DFT results

With PBE0-D3(BJ)//ωB97X-D3(BJ), we obtain for the gas-phase dissociative ionization e⁻ + Fe(CO)2 → Fe(CO)⁺ + CO + 2 e⁻ (remark: not checked against measurements) a reaction threshold energy from thermochemistry at 0 K of 8.15 eV.

With r²SCAN-D4//ωB97X-D3(BJ), we obtain for the gas-phase dissociative ionization e⁻ + TaHF2 → TaHF + F⁺ + 2 e⁻ (remark: not checked against measurements; a ground state's spin is unsure) a reaction threshold energy from thermochemistry at 0 K of 24.51 eV.

Calculations on a Si atom (in SiH3; bonded to 3 H, and to O of the surface) of reacted trisilylamine (split into H6NSi2 (on Si) and SiH3 (on O)) on dehydrated amorphous SiO2 with strained, exposed Si sites and 1.4 free OH/nm² (coverage = 0.69/nm2) with PBEsol ΔSCF on r²SCAN+rVV10 geometries (remark: not checked against measurements; one small patch, and a learned potential made the glass; the surface is metastable, as it has a lower form; other products may be lower) yield a shift in Si 2p3/2 binding energy from that of Si bonded to 3 H and N in SiH3(NSi2H6) vapor of 0.02 eV.

With r2SCAN meta-GGA, we obtain for zinc blende GaN co-doped with 4.17% Zn and 4.17% Zr on the cation sites (fully relaxed, single Ga44Zn2Zr2N48 SQS) (remark: not checked against measurements) an a-axis lattice constant of 4.524 Å.

Calculations on the first intermediate in the aqueous cleavage of the Si-N bond of Si(NH2)3-NHSi(CH3)3 (a cluster model of SiCN) by water (helped by H3PO4) (3 further explicit waters, etchant at 1 mol/L, associative path; at this point: adduct) with B3LYP-D4/C-PCM yield a Si(central)–N(leaving) bond length of 1.761 Å, a silicon–oxygen distance in the new bond of 1.928 Å and an angle subtended at the central atom by the added group and the leaving group of 90 deg.

With DFT (PBEsol), we obtain for HfO2:Sr (Pca2₁, 3.12% cation-site substitution, 1.56% of O sites vacant for charge balance) ((111)-oriented film at 0% epitaxial strain, biaxial, one Hf31SrO63 special quasirandom structure, uniform switching through the Pbcm phase, oxygen ions passing through the cation planes) (remark: the same calculation in r2SCAN+rVV10 missed its lab check; real films switch at far lower fields) a homogeneous-switching coercive field from the path's steepest slope, forward of 20.2 MV/cm and a homogeneous-switching coercive field from the path's steepest slope, backward of 18.6 MV/cm.

Calculations on an extra K atom in amorphous In2O3 (charge +1, mean over cells) with r2SCAN meta-GGA (remark: a learned potential made the glass) yield an atoms-in-molecules charge of K in the pre-migration state of 0.79 e, a net magnetic moment (spin) before the hop of 0 Bohr magnetons, a first-neighbor distance of K at the starting point of the migration path of 2.45 Å and a strain energy of the amorphous host at the initial state of the hop of 1.60 eV.

With r²SCAN+rVV10, we obtain for WF6 adsorbed on the fluorinated m-ZrO2(-111) surface with a surface F density of 18.0 nm⁻² (molecularly adsorbed at 0.75 per nm²) (remark: the surface is metastable, as it has a lower form) a Bader net charge on the adsorbed molecule or its fragments of 0.02 e and an adsorption-induced vacuum level shift of -0.56 eV.

With LDA on r²SCAN+rVV10 geometries, we obtain for Y in place of Hf at the 180° domain wall on (010) in polar orthorhombic (Pca21) HfO2 (with the tetragonal pattern reversed and the polar layers in register, which is locally Pbca, charge -1, defect at (0, 0, 0) of the non-polar parent's cell, one defect per 53 Å² of wall) (remark: not checked against measurements; uncorrected for its images' field, which can attract the wall) an E_b to the domain wall (positive if attractive) of 0.037 eV and an unsigned energy difference of the defect between the two domains of 0.000 eV.

Calculations on Al(iPr-amd)Cl2 adsorbed on Al/Ni-terminated NiAl(110) (iPr-amd: N,N'-diisopropylacetamidinate) with r²SCAN+rVV10//rev-vdW-DF2 (remark: the same calculation in rev-vdW-DF2 missed its lab check on binding energies) yield an adsorption free energy in the harmonic approximation at 200 °C and 10 Pa of 0.37 eV, an adsorption free energy in the harmonic approximation at 300 °C and 10 Pa of 0.70 eV and an adsorption free energy in the harmonic approximation at 400 °C and 10 Pa of 1.02 eV.

With r2SCAN meta-GGA, we obtain for gallium-site zirconium in GaInZnO4 [R3m] a shortest Zr–O separation, defect charge +1 of 2.00 Å and an off-center distance of the Zr dopant, charge state +1 of 0.02 Å.

Calculations on the ring-opening step cyclo[C(CH2CH3)(O)CHCHCHCH]* -> CH3CH2C(O)CHCHCHCH* on the Ni(111) surface with rev-vdW-DF2 (remark: not checked against measurements) yield a reaction energy E_rxn, non-interacting separate adsorbates of -0.26 eV.

Calculations on an interstitial carbon atom in monoclinic Ga2O3 (charge +3, spin 1/2, about Cs symmetry, nucleus: Ga with 4 O at 1.79 to 1.96 Å, 2.68 Å from the atom with the most spin) with PBEsol on HSE06 geometries (remark: this charge is never the stable one; the isotropic part lacks core polarization) yield an isotropic hf interaction constant a of ⁶⁹Ga of 226 MHz and an anisotropic part (A∥ − a_iso)/2 of the ⁶⁹Ga hyperfine interaction of 7.00 MHz.

Calculations on the reaction GeH4(g) + H* → GeH3* + H2(g) (exchange with a surface group; the molecule's Ge atom gives one of its own H atoms to the leaving group, and takes the surface's) at a surface Si atom on H-covered Si(001)-2×1, with one P atom just under the site (2.36 nm² supercell) with rev-vdW-DF2//r²SCAN+rVV10 (remark: not checked against measurements) yield an energy of adsorption before reaction, with negative values for bound states of -0.20 eV and a reaction energy ΔE, separated reactants → separated products, at the most favorable site found of -0.33 eV.

Calculations on the reaction Ru(C6H6)(chd) → C12H13Ru* + H* (by C-H scission; Ru(C6H6)(chd) = (benzene)(1,3-cyclohexadiene)ruthenium) at a full inhibitor layer of bis(dimethylamino)dimethylsilane (bound by SiMe2(NMe2)2 → SiC6H17N2* + ½ H2; 1.9 per nm²), less one molecule per cell, on bare Ru(0001) slab (surface cell area 1.57 nm²) with optB88-vdW//r²SCAN+rVV10 (remark: not checked against measurements; a higher saddle may lie on the way) yield an E_TS relative to the separated reactants of -1.40 eV, an E_a from the adsorbed state of 0.28 eV and a ΔE‡ shift of the TS level by the inhibitor (inhibited − uninhibited, best site on each) of 1.05 eV.

Calculations on wurtzite AlN ((0001) film at +3% biaxial strain, lowest unconstrained path found for polarization reversal in 48 formula units) with r²SCAN+rVV10 yield a volume per cation site (TS) of 21.77 Å3, a c/a ratio at the saddle point of 1.539 and a calculated bandgap (at the transition state) of 4.0 eV.

Calculations on the reaction F* + BuSH → SBu* + HF (BuSH = butanethiol) on a-HfO2 with 6.7 F/nm² (surface cell area 1.19 nm²) with r²SCAN+rVV10 (remark: one patch of a glass that a learned potential made; the slab has a lower form) yield a H–F separation at the saddle point for the bond that forms of 0.94 Å, a S–Hf separation at the saddle point for the bond that forms of 2.88 Å, a H–S separation at the saddle point for the bond that breaks of 2.56 Å, a F–Hf separation at the saddle point for the bond that breaks of 2.32 Å, a lower bound on the magnitude of the imaginary vibrational frequency at the transition state of 244 cm⁻¹ and a ΔZPE‡ relative to the separated reactants of 0.08 eV.

With rev-vdW-DF2, we obtain for interstitial O in the subsurface of Al-terminated Al3Ti(110) (most favorable subsurface site in the 2.15–4.3 Å depth range for the most weakly adsorbed atom at a coverage of 5.7 O atoms per nm² (4 per supercell), the rest left on the surface) a frozen-host frequency of the lowest-lying of the three vibrational modes of the oxygen atom of 406 cm⁻¹, a ν_mid(O) (middle of 3 modes, fixed host) of 425 cm⁻¹ and a wavenumber ν̃ of the highest of three localised oxygen vibrations in a static lattice of 536 cm⁻¹.

Calculations on an unsupported (001) nanosheet comprising 6 cationic layers of m-HfO2 (P21/c) (2×1 cell, bare, doped with 2 Al for Hf and 1 O vacancy per 53 Å² cell, dopants in the second cation layer) with one-shot HSE06 on r²SCAN+rVV10 orbitals and geometries (remark: not checked against measurements; the k-mesh can miss a band edge) yield an ionisation energy I for the face near the dopant sites of 7.56 eV, an IE (face away from the dopants) of 7.66 eV, an electron affinity (E_vac − E_C), near-dopant face of 2.68 eV, a depth of the conduction band minimum below the vacuum level of the far face of 2.78 eV and a calculated bandgap (counting any surface states) of 4.9 eV.

With r²SCAN-D4/SMD//B3LYP-D4, we obtain for the aqueous cleavage of the Si-F bond of SiH(SiH3)2-F (a cluster model of silicon after a halogen's etch) by water (3 further explicit waters, in pure water, associative path) (remark: this method missed its lab check; the change with temperature is unreliable) a log10 k (Eyring, per bond, k in s⁻¹, 80 °C, pure water) of 3.0 and a log10 k (Eyring, per bond, k in s⁻¹, 160 °C, pure water) of 3.2.

With r²SCAN+rVV10, we obtain for a free-standing (-111) film of 6 cation layers cut from monoclinic (P21/c) HfO2 (bare, doped with 2 Nd for Hf and 1 O vacancy per 44 Å² cell, dopants in the outermost cation layer) (remark: not checked against measurements) a mean CN_eff(Nd) of 5.45, a mean Nd bond distance of 2.329 Å, an average Bader charge of Nd of 2.15 e, a d_min(Nd–Nd) of 3.57 Å, a d_min(Nd–V_O) of 2.02 Å and an average bond vector change in regions remote from the dopants of 0.00 Å.

With LAK on r²SCAN geometries, we obtain for an O atom (bonded to 1 In, 1 Ga and 1 Zn at 1.81 to 2.04 Å) in amorphous mixed oxide of indium, gallium and zinc in the atomic proportions 2:1:1 (sample 5, generated by quenching, no defect introduced) (remark: such values missed their lab check; a learned potential made the glass) an oxygen-17 quadrupolar coupling C_Q of 3.77 MHz.

With harmonic transition-state theory on rev-vdW-DF2, we obtain for Al(CH3)Cl2* → Al(CH3)Cl* + Cl* on Mo(110) (remark: this method missed its lab check on barriers; a pose with a barely broken bond is lower; no saddle, as the path falls straight to the products; a reactant or product has no intact minimum; further bonds break past the saddle) a lg(k_rev/s⁻¹) at 300 °C, site-normalised, unit coverages of 13.1.

Calculations on the [Ba(NH3)(H2O)8]2+ cation in aqueous media (capped square antiprismatic, singlet) with ωB97M-V/SMD//B3LYP-D4 with no outer waters yield a Ba–N(NH₃) WBI of 0.05, a Ba–O_w Wiberg bond index (min) of 0.03 and a maximum Ba–OH₂ Wiberg bond index of 0.04.